Simulation summary

At the RPBE on rescaled r²SCAN geometries level, an unsupported (0001) film with a thickness of 0.22 nm, made of Os (osmium) (P6_3/mmc, #194) (1 atomic layer, 300 K, current along [1-100]) (remark: not checked against measurements; the relaxation wasn't fully converged; functionals differ widely on its moments) shows a ballistic conductance normalised to width of 10.6 G₀/nm, an area-specific ballistic conductance G_bal/A of 3.78 ×10¹⁵ S/m², a ratio of ballistic conductance per cross-sectional area to that of the bulk of 3.38, a bulk-normalized conductivity (CRTA, same τ as bulk) of 3.62 and a G↑/(G↑ + G↓) in the ballistic limit (↑ = majority spin) of 46 %.

According to RPBE on rescaled r²SCAN geometries, an unsupported (100) film with a thickness of 0.51 nm, made of NiSi (nickel monosilicide) (Pnma, #62) (8 atomic layers, both faces Si-terminated and cut 0.87 Å above the next Ni layer, 300 K, current along [001]) (remark: not checked against measurements) has a ballistic-limit G/W (chemical potential shift Δμ = -0.2 eV) of 6.59 G₀/nm, a ballistic-limit G/W (chemical potential shift Δμ = -0.1 eV) of 6.62 G₀/nm, a ballistic-limit G/W (chemical potential shift Δμ = +0.1 eV) of 4.11 G₀/nm and a ballistic-limit G/W (chemical potential shift Δμ = +0.2 eV) of 4.52 G₀/nm.

At the PBEsol on rescaled r²SCAN geometries level, an unsupported (111) film with a thickness of 1.18 nm, made of Al3Sc (scandium trialuminide) (Pm-3m, #221) (5 atomic layers, with 3.5 O atoms/nm² adsorbed in an ordered layer on the top face, 300 K, current along [1-21]) (remark: not checked against measurements) shows a ballistic conductance normalised to width of 4.88 G₀/nm, an area-specific ballistic conductance G_bal/A of 0.322 ×10¹⁵ S/m², a ratio of ballistic conductance per cross-sectional area to that of the bulk of 0.568, a bulk-normalized conductivity (CRTA, same τ as bulk) of 0.268 and a ballistic conductance ratio G/G_clean (same crystallographic direction) of 0.922.

At the DFT-r2SCAN level, an unsupported (112) film with a thickness of 0.67 nm, made of TaAs (tantalum arsenide) (I4_1md, #109) (6 atomic layers, unlike faces with the top one Ta-terminated, 300 K, current along [1-10]) (remark: not checked against measurements; magnetic here, unlike the bulk, perhaps spuriously; functionals differ widely on its moments; very sensitive to the Fermi level) shows a ballistic conductance normalised to width of 1.51 G₀/nm, an area-specific ballistic conductance G_bal/A of 0.174 ×10¹⁵ S/m², a ratio of ballistic conductance per cross-sectional area to that of the bulk of 3.97, a bulk-normalized conductivity (CRTA, same τ as bulk) of 1.60 and a G↑/(G↑ + G↓) in the ballistic limit (↑ = majority spin) of 38 %.

According to PBEsol on rescaled r²SCAN geometries, a free-standing 0.64 nm thick (100) film of TiN (Fm-3m) (3 atomic layers, with 5.6 H atoms/nm² adsorbed in an ordered layer on the top face, 300 K, current along [011]) (remark: not checked against measurements) has a ballistic-limit G/W (chemical potential shift Δμ = -0.2 eV) of 7.45 G₀/nm, a ballistic-limit G/W (chemical potential shift Δμ = -0.1 eV) of 7.39 G₀/nm, a ballistic-limit G/W (chemical potential shift Δμ = +0.1 eV) of 7.92 G₀/nm and a ballistic-limit G/W (chemical potential shift Δμ = +0.2 eV) of 8.96 G₀/nm.

At the PBEsol on rescaled r²SCAN geometries level, an unsupported (111) film with a thickness of 0.78 nm, made of RuAl (ruthenium aluminide) (Pm-3m, #221) (9 atomic layers, both faces Al-terminated, with 6.5 H atoms/nm² adsorbed in an ordered layer on the top face, 300 K, current along [1-21]) (remark: not checked against measurements) shows a ballistic conductance normalised to width of 5.95 G₀/nm, an area-specific ballistic conductance G_bal/A of 0.596 ×10¹⁵ S/m², a ratio of ballistic conductance per cross-sectional area to that of the bulk of 0.434, a bulk-normalized conductivity (CRTA, same τ as bulk) of 0.245 and a ballistic conductance ratio G/G_clean (same crystallographic direction) of 1.11.

At the RPBE on rescaled r²SCAN geometries level, an unsupported (100) film with a thickness of 0.77 nm, made of Ir (iridium) (Fm-3m, #225) (4 atomic layers, with 6.7 H atoms/nm² adsorbed in an ordered layer on the top face, 300 K, current along [001]) (remark: not checked against measurements) shows a ballistic conductance normalised to width of 17.4 G₀/nm, an area-specific ballistic conductance G_bal/A of 1.74 ×10¹⁵ S/m², a ratio of ballistic conductance per cross-sectional area to that of the bulk of 0.864, a bulk-normalized conductivity (CRTA, same τ as bulk) of 0.532 and a ballistic conductance ratio G/G_clean (same crystallographic direction) of 0.790.

At the DFT-r2SCAN level, an unsupported (110) film with a thickness of 1.05 nm, made of RhAl (rhodium aluminide) (Pm-3m, #221) (5 atomic layers, with 8 Cl atoms/nm² adsorbed in an ordered layer on the top face, 300 K, current along [001]) (remark: not checked against measurements; the adsorbed atoms are so close that they probably repel and overlap) shows a ballistic conductance normalised to width of 7.92 G₀/nm, an area-specific ballistic conductance G_bal/A of 0.583 ×10¹⁵ S/m², a ratio of ballistic conductance per cross-sectional area to that of the bulk of 1.24, a bulk-normalized conductivity (CRTA, same τ as bulk) of 0.996 and a ballistic conductance ratio G/G_clean (same crystallographic direction) of 0.877.

According to RPBE on rescaled r²SCAN geometries, an unsupported (111) film with a thickness of 1.18 nm, made of Mo (molybdenum) (Im-3m, #229) (13 atomic layers, 300 K, current along [1-21]) (remark: not checked against measurements) has a ballistic conductance normalised to width of 7.68 G₀/nm, an area-specific ballistic conductance G_bal/A of 0.500 ×10¹⁵ S/m², a ratio of ballistic conductance per cross-sectional area to that of the bulk of 0.413 and a bulk-normalized conductivity (CRTA, same τ as bulk) of 0.149.

According to RPBE on rescaled r²SCAN geometries, an unsupported (100) film with a thickness of 0.76 nm, made of Rh (metallic rhodium) (Fm-3m, #225) (4 atomic layers, with 6.9 O atoms/nm² adsorbed in an ordered layer on the top face, 300 K, current along [011]) (remark: not checked against measurements) has a ballistic conductance normalised to width of 12.9 G₀/nm, an area-specific ballistic conductance G_bal/A of 1.29 ×10¹⁵ S/m², a ratio of ballistic conductance per cross-sectional area to that of the bulk of 0.572 and a bulk-normalized conductivity (CRTA, same τ as bulk) of 0.347.

According to PBEsol on rescaled r²SCAN geometries, a free-standing 0.93 nm thick (100) film of Mo3Al (Pm-3n) (7 atomic layers, both faces Al/Mo-terminated, 300 K, current along the less conductive in-plane <100> axis) (remark: not checked against measurements) has a ballistic conductance normalised to width of 7.51 G₀/nm, an area-specific ballistic conductance G_bal/A of 0.631 ×10¹⁵ S/m², a ratio of ballistic conductance per cross-sectional area to that of the bulk of 1.13 and a bulk-normalized conductivity (CRTA, same τ as bulk) of 0.874.

At the DFT-r2SCAN level, an unsupported (111) film with a thickness of 1.42 nm, made of Ag (elemental silver) (Fm-3m, #225) (6 atomic layers, 300 K, current along [1-21]) (remark: not checked against measurements) shows a ballistic-limit G/W (chemical potential shift Δμ = -0.2 eV) of 15.6 G₀/nm, a ballistic-limit G/W (chemical potential shift Δμ = -0.1 eV) of 15.7 G₀/nm, a ballistic-limit G/W (chemical potential shift Δμ = +0.1 eV) of 15.8 G₀/nm and a ballistic-limit G/W (chemical potential shift Δμ = +0.2 eV) of 16.0 G₀/nm.

According to DFT-r2SCAN, a free-standing 0.56 nm thick (10-10) film of MoP (P-6m2) (4 atomic layers, unlike faces with the top one P-terminated, 300 K, current along [1-210]) (remark: not checked against measurements) has a ballistic conductance normalised to width of 3.31 G₀/nm, an area-specific ballistic conductance G_bal/A of 0.458 ×10¹⁵ S/m², a ratio of ballistic conductance per cross-sectional area to that of the bulk of 0.764 and a bulk-normalized conductivity (CRTA, same τ as bulk) of 0.475.

According to DFT-r2SCAN, an unsupported (100) film with a thickness of 0.73 nm, made of PtAl (P2_13, #198) (6 atomic layers, both faces Al/Pt-terminated and cut 0.92 Å above the next Al/Pt layer, 300 K, current along the more conductive in-plane <100> axis) (remark: not checked against measurements) has a ballistic-limit G/W (chemical potential shift Δμ = -0.2 eV) of 4.84 G₀/nm, a ballistic-limit G/W (chemical potential shift Δμ = -0.1 eV) of 4.86 G₀/nm, a ballistic-limit G/W (chemical potential shift Δμ = +0.1 eV) of 4.16 G₀/nm and a ballistic-limit G/W (chemical potential shift Δμ = +0.2 eV) of 4.05 G₀/nm.

According to PBEsol + non-self-consistent spin-orbit coupling on rescaled r²SCAN geometries, an unsupported (110) film with a thickness of 1.41 nm, made of Nb (niobium metal) (Im-3m, #229) (6 atomic layers, 300 K, current along [1-1-1]) (remark: not checked against measurements) has a ballistic conductance normalised to width of 25.0 G₀/nm, an area-specific ballistic conductance G_bal/A of 1.39 ×10¹⁵ S/m², a ratio of ballistic conductance per cross-sectional area to that of the bulk of 0.725 and a bulk-normalized conductivity (CRTA, same τ as bulk) of 0.579.

At the RPBE on rescaled r²SCAN geometries level, an unsupported (111) film with a thickness of 3.1 nm, made of Cu (copper) (Fm-3m, #225) (15 atomic layers, with 9 F atoms/nm² adsorbed in an ordered layer on the top face, 300 K, current along [10-1]) (remark: not checked against measurements) shows a ballistic conductance normalised to width of 36.5 G₀/nm, an area-specific ballistic conductance G_bal/A of 0.889 ×10¹⁵ S/m², a ratio of ballistic conductance per cross-sectional area to that of the bulk of 0.795, a bulk-normalized conductivity (CRTA, same τ as bulk) of 0.647 and a ballistic conductance ratio G/G_clean (same crystallographic direction) of 0.802.

According to RPBE on rescaled r²SCAN geometries, an unsupported (110) film with a thickness of 1.13 nm, made of CoSi2 (cobalt disilicide) (Fm-3m, #225) (6 atomic layers, with 5 F atoms/nm² adsorbed in an ordered layer on the top face, 300 K, current along [001]) (remark: not checked against measurements) has a ballistic conductance normalised to width of 5.69 G₀/nm, an area-specific ballistic conductance G_bal/A of 0.386 ×10¹⁵ S/m², a ratio of ballistic conductance per cross-sectional area to that of the bulk of 0.490, a bulk-normalized conductivity (CRTA, same τ as bulk) of 0.192 and a ballistic conductance ratio G/G_clean (same crystallographic direction) of 1.05.

At the RPBE on rescaled r²SCAN geometries level, an unsupported (101) film with a thickness of 0.59 nm, made of MoSi2 (molybdenum disilicide) (I4/mmm, #139) (6 atomic layers, both faces Si-terminated and cut 0.99 Å above the next Mo layer, with 7.4 H atoms/nm² adsorbed in an ordered layer on the top face, 300 K, current along [1-1-1]) (remark: not checked against measurements) shows a ballistic conductance normalised to width of 2.79 G₀/nm, an area-specific ballistic conductance G_bal/A of 0.362 ×10¹⁵ S/m², a ratio of ballistic conductance per cross-sectional area to that of the bulk of 2.49, a bulk-normalized conductivity (CRTA, same τ as bulk) of 1.33 and a ballistic conductance ratio G/G_clean (same crystallographic direction) of 0.609.

At the RPBE on rescaled r²SCAN geometries level, an unsupported (110) film with a thickness of 0.4 nm, made of NiAl (nickel monoaluminide) (Pm-3m, #221) (2 atomic layers, 300 K, current along [1-10]) (remark: not checked against measurements) shows a ballistic conductance normalised to width of 7.11 G₀/nm, an area-specific ballistic conductance G_bal/A of 1.34 ×10¹⁵ S/m², a ratio of ballistic conductance per cross-sectional area to that of the bulk of 1.34 and a bulk-normalized conductivity (CRTA, same τ as bulk) of 1.37.

At the DFT-PBEsol level, an unsupported (110) film with a thickness of 0.49 nm, made of Co (cobalt) (Fm-3m, #225) (4 atomic layers, 300 K, current along [001]) (remark: not checked against measurements) shows a ballistic-limit G/W (chemical potential shift Δμ = -0.2 eV) of 9.05 G₀/nm, a ballistic-limit G/W (chemical potential shift Δμ = -0.1 eV) of 9.31 G₀/nm, a ballistic-limit G/W (chemical potential shift Δμ = +0.1 eV) of 8.67 G₀/nm and a ballistic-limit G/W (chemical potential shift Δμ = +0.2 eV) of 9.65 G₀/nm.

At the PBEsol on rescaled r²SCAN geometries level, an unsupported (10-10) film with a thickness of 0.47 nm, made of Ru (ruthenium metal) (P6_3/mmc, #194) (4 atomic layers, both faces Ru-terminated and cut 0.78 Å above the next layer, 300 K, current along [0001]) (remark: not checked against measurements) shows a ballistic conductance normalised to width of 11.7 G₀/nm, an area-specific ballistic conductance G_bal/A of 1.95 ×10¹⁵ S/m², a ratio of ballistic conductance per cross-sectional area to that of the bulk of 1.15 and a bulk-normalized conductivity (CRTA, same τ as bulk) of 0.750.

According to PBEsol on rescaled r²SCAN geometries, an unsupported (101) film with a thickness of 1.12 nm, made of CuAl2 (copper dialuminide) (I4/mcm, #140) (18 atomic layers, both faces Al-terminated and cut 0.34 Å above the next Cu layer, 300 K, current along [010]) (remark: not checked against measurements; partly reconstructed from the ideal cut) has a ballistic-limit G/W (chemical potential shift Δμ = -0.2 eV) of 9.38 G₀/nm, a ballistic-limit G/W (chemical potential shift Δμ = -0.1 eV) of 8.89 G₀/nm, a ballistic-limit G/W (chemical potential shift Δμ = +0.1 eV) of 9.54 G₀/nm and a ballistic-limit G/W (chemical potential shift Δμ = +0.2 eV) of 9.32 G₀/nm.

According to DFT-r2SCAN, an unsupported (112) film with a thickness of 0.44 nm, made of NbP (niobium phosphide) (I4_1md, #109) (4 atomic layers, unlike faces with the top one Nb-terminated, 300 K, current along [1-10]) (remark: not checked against measurements; gapped, so only thermal carriers conduct and the value is very unsure) has a ballistic conductance normalised to width of 0.0838 G₀/nm, an area-specific ballistic conductance G_bal/A of 0.0148 ×10¹⁵ S/m², a ratio of ballistic conductance per cross-sectional area to that of the bulk of 0.224 and a bulk-normalized conductivity (CRTA, same τ as bulk) of 0.0728.

According to PBEsol on rescaled r²SCAN geometries, an unsupported (111) film with a thickness of 0.5 nm, made of TiSi2 (titanium disilicide) (Fddd, #70) (with a the shortest axis and c the longest, 8 atomic layers, both faces Si-terminated and cut 0.28 Å above the next Si layer, 300 K, current along [10-1]) (remark: not checked against measurements; partly reconstructed from the ideal cut) has a ballistic-limit G/W (chemical potential shift Δμ = -0.2 eV) of 3.50 G₀/nm, a ballistic-limit G/W (chemical potential shift Δμ = -0.1 eV) of 3.19 G₀/nm, a ballistic-limit G/W (chemical potential shift Δμ = +0.1 eV) of 2.83 G₀/nm and a ballistic-limit G/W (chemical potential shift Δμ = +0.2 eV) of 2.40 G₀/nm.

At the DFT-r2SCAN level, an unsupported (001) film with a thickness of 1.95 nm, made of WSi2 (tungsten disilicide) (I4/mmm, #139) (15 atomic layers, both faces Si-terminated and cut 1.29 Å above the next W layer, 300 K, current along [010]) (remark: not checked against measurements) shows a ballistic-limit G/W (chemical potential shift Δμ = -0.2 eV) of 9.25 G₀/nm, a ballistic-limit G/W (chemical potential shift Δμ = -0.1 eV) of 6.54 G₀/nm, a ballistic-limit G/W (chemical potential shift Δμ = +0.1 eV) of 6.17 G₀/nm and a ballistic-limit G/W (chemical potential shift Δμ = +0.2 eV) of 7.27 G₀/nm.

According to RPBE on rescaled r²SCAN geometries, an unsupported (101) film with a thickness of 0.44 nm, made of Al3Ti (titanium trialuminide) (I4/mmm, #139) (D022 structure, 5 atomic layers, both faces Al-terminated and cut 0.87 Å above the next Al layer, 300 K, current along [1-1-1]) (remark: not checked against measurements; functionals differ widely on its moments) has a ballistic-limit G/W (chemical potential shift Δμ = -0.2 eV) of 2.94 G₀/nm, a ballistic-limit G/W (chemical potential shift Δμ = -0.1 eV) of 2.67 G₀/nm, a ballistic-limit G/W (chemical potential shift Δμ = +0.1 eV) of 3.65 G₀/nm and a ballistic-limit G/W (chemical potential shift Δμ = +0.2 eV) of 4.39 G₀/nm.

According to PBEsol on rescaled r²SCAN geometries, an unsupported (100) film with a thickness of 1.1 nm, made of CoSi (cobalt monosilicide) (P2_13, #198) (20 atomic layers, both faces Co/Si-terminated and cut 0.87 Å above the next Co/Si layer, with 5.2 F atoms/nm² adsorbed in an ordered layer on the top face, 300 K, current along the more conductive in-plane <100> axis) (remark: not checked against measurements; functionals differ widely on its moments) has a ballistic-limit G/W (chemical potential shift Δμ = -0.2 eV) of 4.61 G₀/nm, a ballistic-limit G/W (chemical potential shift Δμ = -0.1 eV) of 3.29 G₀/nm, a ballistic-limit G/W (chemical potential shift Δμ = +0.1 eV) of 4.33 G₀/nm and a ballistic-limit G/W (chemical potential shift Δμ = +0.2 eV) of 3.89 G₀/nm.

According to DFT-PBEsol, an unsupported (110) film with a thickness of 0.8 nm, made of CoAl (cobalt aluminide) (Pm-3m, #221) (4 atomic layers, with 8.9 O atoms/nm² adsorbed in an ordered layer on the top face, 300 K, current along [001]) (remark: not checked against measurements) has a ballistic conductance normalised to width of 10.2 G₀/nm, an area-specific ballistic conductance G_bal/A of 0.989 ×10¹⁵ S/m², a ratio of ballistic conductance per cross-sectional area to that of the bulk of 2.03, a bulk-normalized conductivity (CRTA, same τ as bulk) of 1.37 and a ballistic conductance ratio G/G_clean (same crystallographic direction) of 1.07.

At the PBEsol + non-self-consistent spin-orbit coupling on rescaled r²SCAN geometries level, an unsupported (10-10) film with a thickness of 1.26 nm, made of WC (tungsten carbide) (P-6m2, #187) (10 atomic layers, unlike faces with the top one C-terminated, 300 K, current along [1-210]) (remark: not checked against measurements; functionals differ widely on its moments) shows a ballistic conductance normalised to width of 12.0 G₀/nm, an area-specific ballistic conductance G_bal/A of 0.741 ×10¹⁵ S/m², a ratio of ballistic conductance per cross-sectional area to that of the bulk of 2.48 and a bulk-normalized conductivity (CRTA, same τ as bulk) of 2.54.

At the RPBE on rescaled r²SCAN geometries level, an unsupported (110) film with a thickness of 3.05 nm, made of NiSi2 (nickel disilicide) (Fm-3m, #225) (16 atomic layers, 300 K, current along [1-10]) (remark: not checked against measurements) shows a ballistic conductance normalised to width of 17.7 G₀/nm, an area-specific ballistic conductance G_bal/A of 0.442 ×10¹⁵ S/m², a ratio of ballistic conductance per cross-sectional area to that of the bulk of 0.742 and a bulk-normalized conductivity (CRTA, same τ as bulk) of 0.641.

At the PBEsol on rescaled r²SCAN geometries level, a free-standing 0.48 nm thick (111) film of Ta (Im-3m) (5 atomic layers, 300 K, current along [10-1]) (remark: not checked against measurements; functionals differ widely on its moments) shows a ballistic-limit G/W (chemical potential shift Δμ = -0.2 eV) of 4.47 G₀/nm, a ballistic-limit G/W (chemical potential shift Δμ = -0.1 eV) of 4.18 G₀/nm, a ballistic-limit G/W (chemical potential shift Δμ = +0.1 eV) of 5.15 G₀/nm and a ballistic-limit G/W (chemical potential shift Δμ = +0.2 eV) of 4.94 G₀/nm.

According to RPBE on rescaled r²SCAN geometries, an unsupported (100) film with a thickness of 1.21 nm, made of NbAs (niobium arsenide) (I4_1md, #109) (7 atomic layers, 300 K, current along [010]) (remark: not checked against measurements; functionals differ widely on its moments; very sensitive to the Fermi level) has a ballistic-limit G/W (chemical potential shift Δμ = -0.2 eV) of 4.97 G₀/nm, a ballistic-limit G/W (chemical potential shift Δμ = -0.1 eV) of 5.28 G₀/nm, a ballistic-limit G/W (chemical potential shift Δμ = +0.1 eV) of 3.07 G₀/nm and a ballistic-limit G/W (chemical potential shift Δμ = +0.2 eV) of 3.41 G₀/nm.